We ran r2SCAN + one-dimensional multiphonon theory with HSE06 coupling on an O vacancy defect next to a N substitutional on O in monoclinic HfO₂ (O sites with 4 Hf ligands, mean bond length 2.20 Å, and 4 Hf ligands, mean bond length 2.20 Å, net spin moment 0 μB when the charge is -1 and 1 μB when it is -2, metastable geometry at charge -2) (remark: the pair isn't bound at some charges; one charge would lose its carrier to a band; such values missed their lab check badly, and real capture can be far faster) and found that its electron capture cross section by direct multiphonon emission at 300 K for the defect in charge state -1 is 4e-21 cm².

We ran HSE06 + one-dimensional multiphonon theory on Fe on Ga's site next to In on Ga's site in wurtzite GaN in P63mc (net spin 4 μB at charge +1 and 5 μB at charge 0) (remark: from an extrapolated curve; such values missed their lab check badly, and real capture can be far faster) and found that its hole trapping cross-section at 300 K, direct multiphonon mechanism, trap charge 0 before capture is 1.9e-15 cm², its hole trapping cross-section at 150 K, direct multiphonon mechanism, trap charge 0 before capture is 1.8e-15 cm², its hole trapping cross-section at 450 K, direct multiphonon mechanism, trap charge 0 before capture is 2.1e-15 cm², its C_p (300 K, direct multiphonon capture, defect charge q = 0 before capture) is 1.9e-08 cm³/s and its activation energy of the hole capture cross section near 300 K for charge state 0 is 0.01 eV.

We ran HISS + one-dimensional multiphonon theory with HSE06 coupling on a Cd vacancy defect in sphalerite-type CdTe (net magnetization 1 μB (q = -1), 0 μB (q = -2)) (remark: one charge is never the lowest (negative U); other routes probably dominate; such values missed their lab check badly, and real capture can be far faster) and found that its electron capture cross section by direct multiphonon emission at 300 K for the defect in charge state -1 is 9.3e-24 cm².

We ran HISS + one-dimensional multiphonon theory with HSE06 coupling on a vanadium substitutional on Si in 3C-CSi in F-43m, #216 (net magnetization 0 μB (q = +1), 1 μB (q = 0)) (remark: other routes probably dominate; such values missed their lab check badly, and real capture can be far faster) and found that its hole trapping cross-section at 300 K, direct multiphonon mechanism, trap charge 0 before capture is 7.4e-23 cm².

We ran HISS + one-dimensional multiphonon theory with HSE06 coupling on a Te substitutional next to a B substitutional in diamond cubic Si (net magnetization 0 μB (q = +1), 1 μB (q = 0)) (remark: depends on the cell's size; from an extrapolated curve; other routes probably dominate; such values missed their lab check badly, and real capture can be far faster) and found that its electron capture cross section by direct multiphonon emission at 300 K for the defect in charge state +1 is 2.4e-14 cm².

We ran r2SCAN + one-dimensional multiphonon theory with HSE06 coupling on an Y vacancy defect in C-type O₃Y₂ (Y site, CN = 6 (O), d_avg = 2.28 Å, M = 3 μB (q = +2), 2 μB (q = +1)) (remark: the spin is unsure; one charge would lose its carrier to a band; the host also self-traps holes; from an extrapolated curve; such values missed their lab check badly, and real capture can be far faster) and found that its hole trapping cross-section at 300 K, direct multiphonon mechanism, trap charge +1 before capture is 4.2e-22 cm².

We ran r2SCAN + one-dimensional multiphonon theory with HSE06 coupling on H at an interstitial site in c-AsB (net magnetization 1 μB (q = 0), 0 μB (q = -1), metastable geometry for q = -1) (remark: such values missed their lab check badly, and real capture can be far faster) and found that its electron capture cross section by direct multiphonon emission at 300 K for the defect in charge state 0 is 7.9e-15 cm².

We ran HSE06 + one-dimensional multiphonon theory on H at an interstitial site next to a Li substitutional on Ga in monoclinic Ga₂O₃ (Ga site, CN = 4 (O), d_avg = 1.84 Å, M = 1 μB (q = 0), 0 μB (q = -1)) (remark: the carrier changes its orbital on the way; other routes probably dominate; such values missed their lab check badly, and real capture can be far faster) and found that its electron capture cross section by direct multiphonon emission at 300 K for the defect in charge state 0 is 9.9e-23 cm², its electron capture cross section by direct multiphonon emission at 150 K for the defect in charge state 0 is 1.5e-23 cm², its electron capture cross section by direct multiphonon emission at 450 K for the defect in charge state 0 is 5.6e-22 cm², its C_n (300 K, direct multiphonon capture, defect charge q = 0 before capture) is 2.2e-15 cm³/s and its activation energy of the electron capture cross-section near 300 K, charge state 0 is 0.10 eV.

When a C substitutional on Si next to an Al substitutional on Si in alpha-quartz O₂Si (net magnetization 1 μB (q = 0), 0 μB (q = -1)) is calculated with HISS + one-dimensional multiphonon theory with HSE06 coupling (remark: the carrier changes its orbital on the way; one vibration describes it poorly; from an extrapolated curve; other routes probably dominate; near or past the s-wave limit, so it only shows fast capture; such values missed their lab check badly, and real capture can be far faster), the hole trapping cross-section at 300 K, direct multiphonon mechanism, trap charge -1 before capture is 7.4e-14 cm².

When a Mo substitutional on Ga in ZB AsGa (net magnetization 1 μB (q = 0), 0 μB (q = -1)) is calculated with HISS + one-dimensional multiphonon theory with HSE06 coupling (remark: the spin is unsure; other routes probably dominate; depends on where the coupling is taken; such values missed their lab check badly, and real capture can be far faster), the electron capture cross section by direct multiphonon emission at 300 K for the defect in charge state 0 is 1.6e-21 cm².

When P on Si's site next to P on Si's site in beta-Si3N4 in P63/m (net spin 1 μB at charge +1 and 0 μB at charge 0, in a metastable form at charge +1) is calculated with r2SCAN + one-dimensional multiphonon theory with HSE06 coupling (remark: it has rearranged away from the named sites; one charge is never the lowest (negative U); such values missed their lab check badly, and real capture can be far faster), the hole trapping cross-section at 300 K, direct multiphonon mechanism, trap charge 0 before capture is 6.3e-16 cm².

When a Ru substitutional on Zn in wurtzite OZn (net magnetization 1 μB (q = +3), 0 μB (q = +2)) is calculated with DD-r2SCAN + one-dimensional multiphonon theory with HSE06 coupling (remark: the repulsion is overstated; such values missed their lab check badly, and real capture can be far faster), the hole trapping cross-section at 300 K, direct multiphonon mechanism, trap charge +2 before capture is 1.2e-21 cm².